Computed values

With r2SCAN+D3(BJ), we obtain for Ca$_3$MgCu$_2$ (space group P4/mmm) (biaxial ε$_∥$ = -0.5%, (100) plane) a density of states within about 0.2 eV of the Fermi level of 0.777 states/eV per atom, an energy relative to the unstrained cell of 0.232 meV/atom and a mean in-plane stress, positive in tension of -0.316 GPa.
Calculations on K2Mg2PBi (space group P4mm) with r²SCAN yield a mean electron effective mass of 0.17 m_e.
Calculations on Nb2O5 (space group C2/m) (+3% uniaxial strain along [001], other dimensions held) with PBEsol yield an energy relative to the unstrained cell of 1.571 meV/atom and a uniaxial stress, positive in tension of 0.949 GPa.
Calculations on Sc2CS (space group R-3m) (on the lattice of Sc2NS) with LDA (VWN) yield a calculated band gap of 0.00 eV.